orthorhombic PbS (space group #62), T = 300 K by r2SCAN+rVV10 => 3rd-order/2nd-order force ratio in percent for thermal displacements with classical statistics 23, percentage of the inverse lifetime of heat-carrying phonons due to four-phonon collisions 10, percent of lattice heat conduction due to interband phonon tunneling 10
trigonal RhCuAsO6 (space group #163), T = 300 K by r²SCAN => 3rd-order/2nd-order force ratio in percent for thermal displacements with classical statistics 13, percentage of the inverse lifetime of heat-carrying phonons due to four-phonon collisions 8, percent of lattice heat conduction due to interband phonon tunneling 6
tetragonal Al2CuAgS4 (space group #121), T = 600 K by r²SCAN => 3rd-order/2nd-order force ratio in percent for thermal displacements with classical statistics 29, percentage of the inverse lifetime of heat-carrying phonons due to four-phonon collisions 30, percent of lattice heat conduction due to interband phonon tunneling 14
monoclinic MgSrB2O5 (space group #14), T = 300 K by r²SCAN => 3rd-order/2nd-order force ratio in percent for thermal displacements with classical statistics 13, percentage of the inverse lifetime of heat-carrying phonons due to four-phonon collisions 16, percent of lattice heat conduction due to interband phonon tunneling 21
Ruddlesden-Popper ZrBa2O4, T = 300 K by r²SCAN => 3rd-order/2nd-order force ratio in percent for thermal displacements with classical statistics 16, percentage of the inverse lifetime of heat-carrying phonons due to four-phonon collisions 17, percent of lattice heat conduction due to interband phonon tunneling 8
rhombohedral ScLaBa3S6 (space group #167), T = 600 K by r2SCAN+rVV10 => 3rd-order/2nd-order force ratio in percent for thermal displacements with classical statistics 23, percentage of the inverse lifetime of heat-carrying phonons due to four-phonon collisions 7, percent of lattice heat conduction due to interband phonon tunneling 22
Fe3Si (space group Fm-3m), at 600 K by r²SCAN => 3rd-order/2nd-order force ratio in percent for thermal displacements with classical statistics 20, percentage of the inverse lifetime of heat-carrying phonons due to four-phonon collisions 8, percent of lattice heat conduction due to interband phonon tunneling 11
monoclinic InBi2YO6 (space group #14), T = 300 K by r²SCAN => 3rd-order/2nd-order force ratio in percent for thermal displacements with classical statistics 16, percentage of the inverse lifetime of heat-carrying phonons due to four-phonon collisions 15, percent of lattice heat conduction due to interband phonon tunneling 13
triclinic VP2S6 (space group #1), T = 600 K by r2SCAN+rVV10 => 3rd-order/2nd-order force ratio in percent for thermal displacements with classical statistics 24, percentage of the inverse lifetime of heat-carrying phonons due to four-phonon collisions 10, percent of lattice heat conduction due to interband phonon tunneling 5
Mg2GaCr3S8 (space group R-3m), at 600 K by r²SCAN => 3rd-order/2nd-order force ratio in percent for thermal displacements with classical statistics 24, percentage of the inverse lifetime of heat-carrying phonons due to four-phonon collisions 10, percent of lattice heat conduction due to interband phonon tunneling 7
rhombohedral RhFeSr3O6 (space group #167), T = 300 K by r2SCAN+U => 3rd-order/2nd-order force ratio in percent for thermal displacements with classical statistics 15, percentage of the inverse lifetime of heat-carrying phonons due to four-phonon collisions 5, percent of lattice heat conduction due to interband phonon tunneling 10
cubic Ca4As2Te (space group #227), T = 300 K by r2SCAN+rVV10 => 3rd-order/2nd-order force ratio in percent for thermal displacements with classical statistics 21, percentage of the inverse lifetime of heat-carrying phonons due to four-phonon collisions 5, percent of lattice heat conduction due to interband phonon tunneling 7
TiV2Se4 (space group C2/m), at 300 K by r²SCAN => 3rd-order/2nd-order force ratio in percent for thermal displacements with classical statistics 18, percentage of the inverse lifetime of heat-carrying phonons due to four-phonon collisions 5, percent of lattice heat conduction due to interband phonon tunneling 2
orthorhombic WMg3N3 (space group #63), T = 300 K by r²SCAN => 3rd-order/2nd-order force ratio in percent for thermal displacements with classical statistics 16, percentage of the inverse lifetime of heat-carrying phonons due to four-phonon collisions 5, percent of lattice heat conduction due to interband phonon tunneling 3
trigonal PdZnSrF6 (space group #149), T = 300 K by r²SCAN => 3rd-order/2nd-order force ratio in percent for thermal displacements with classical statistics 26, percentage of the inverse lifetime of heat-carrying phonons due to four-phonon collisions 12, percent of lattice heat conduction due to interband phonon tunneling 11
monoclinic NiLi2O3 (space group #12), T = 600 K by r2SCAN+U => 3rd-order/2nd-order force ratio in percent for thermal displacements with classical statistics 21, percentage of the inverse lifetime of heat-carrying phonons due to four-phonon collisions 21, percent of lattice heat conduction due to interband phonon tunneling 15